{"formula": "NbSe₂Br₂", "sg": "C2/m", "xc": "r2SCAN+rVV10", "net magnetic moment [μB/atom]": 0.00}
{"formula": "NaLiBa₂V₂O₈", "sg": "P-3m1", "xc": "r²SCAN", "electronic permittivity by r2SCAN": 3.34}
{"formula": "Al₂₈Ga₁₈In₂N₄₈:Sn at a strain of +2%", "xc": "HSE (32% exact exchange)", "energy over the unstrained binaries [meV per cation]": 39}
{"formula": "Bi₂O₂Te", "sg": "I4/mmm", "xc": "r2SCAN+rVV10", "volume [Å³/atom]": 20.0}